DFT results

1. C-type yttrium(III) oxide, C_{Y}, defect on 24d at 0.28, 0, 0.25, under the growth conditions where it forms most easily: r²SCAN with HSE06 band edges formation energy for EF in the middle of the band gap 3.43 eV
2. Cu2Au2Si (space group Fmm2): DFT (r2SCAN) asymmetry parameter η of the Cu EFG tensor 0.24, electric field gradient (EFG) Vzz at gold nuclei 12.6 ×10²¹ V/m², asymmetry parameter η of the Au EFG tensor 0.38